DFT results

According to r2SCAN, a V_N carrying 2 extra F atoms near the Si2N2O/Si(001) heterointerface (0.2 Å into the Si from interface 1) (remark: one site in one model; the same calculation in HSE06 missed its lab check) has a transition level above valence band of Si (+2/+1) of 0.04 eV.
According to LAK on r2SCAN geometries, a Ga atom (bonded to 5 O; 2.58 Å from the defect) at interstitial H (charge -1; as a hydroxyl; nearest metals Ga at 2.6 Å, Ga at 2.6 Å, Ga at 2.7 Å, Ga at 2.8 Å and Ga at 3.0 Å) in a-In-Ga-O (cation ratio In:Ga = 1:5) (remark: such values missed their lab check; a learned potential made the glass; metals trap two of the electrons, and in HSE06 such forms are almost never as stable as charge +1; includes a lasting rearrangement of the glass) has a quadrupole coupling C_Q of ⁷¹Ga of 16.3 MHz.